Calculated properties

## Ga3InN4 (space group P3m1)
r2SCAN+D3(BJ) results
atomic volume: 12 Å3/atom

## Ni-Au-In compound Ni3AuIn2 (space group P-3m1)
MACE-MPA-0 (machine-learned potential) results
atomic volume: 15 Å3/atom

## Sn2SSe2Te (space group P3m1), (0001) in-plane biaxial strain of +2%
PBE+D3(BJ) results
atomic volume: 26 Å3/atom

## Ir-Cu compound IrCu2 (space group P-3m1)
DFT (r2SCAN) results
atomic volume: 13 Å3/atom